At the r2SCAN+rVV10 level, a shorted capacitor of tetragonal (P4mm) PbTiO3 (001) between Pt(001) electrodes (21 cation planes thick, ending in TiO2, fcc Pt strained to fit the film, abrupt single-domain model, planes counted from the interface that the polarization points away from) (remark: not checked against measurements) shows a PDOS of cation plane 7 at the Fermi level of 1.9e-06 per eV per cation, a PDOS of cation plane 8 at the Fermi level of 8.4e-08 per eV per cation, a PDOS of cation plane 9 at the Fermi level of 1.4e-07 per eV per cation, a PDOS of cation plane 10 at the Fermi level of 6.1e-09 per eV per cation, a PDOS of cation plane 11 at the Fermi level of 1.7e-07 per eV per cation and a PDOS of cation plane 12 at the Fermi level of 3.3e-08 per eV per cation. According to r2SCAN+rVV10, a short-circuited TiN(111)/Hf<sub>0.5</sub>Zr<sub>0.5</sub>O<sub>2</sub>(001)/TiN(111) capacitor with a polar Pca2_1 film and Ti-terminated electrodes (8 cation planes thick, ordered alloy, rock-salt TiN strained to fit the film, abrupt single-domain model, polarization counted from cubic fluorite, polarized from bottom to top, with one O vacancy between cation planes 6 and 7 from the bottom, on a site that is threefold in the bulk, one per 79 Å², neutral cell, planes counted from the interface that the polarization points away from) (remark: not checked against measurements; the film became distorted at an interface) has a PDOS of cation plane 7 at the Fermi level of 0.089 per eV per cation and a PDOS of cation plane 8 at the Fermi level of 0.33 per eV per cation.